crystal & system & theory & remark & result \\
\hline
aqueous [GaCl6]³⁻ & octahedral, singlet & ωB97M-V/SMD//B3LYP-D4 with no outer waters & - & HOMO eigenvalue -8.684 eV; E(LUMO) (may correspond to a diffuse state) 0.534 eV; continuum solvation energy -1488.0 kJ/mol; dipole moment relative to the centre of mass 0.02 D \\
SiCl₃I(ads) → SiCl₂I(ads) + Cl(ads) on Si-terminated C54-phase TiSi₂(111) & - & optB88-vdW//rev-vdW-DF2 & the same calculation in rev-vdW-DF2 missed its lab check & activation barrier relative to the adsorbed reactant 0.54 eV; transition-state energy referenced to the vapor-phase reactant -0.04 eV \\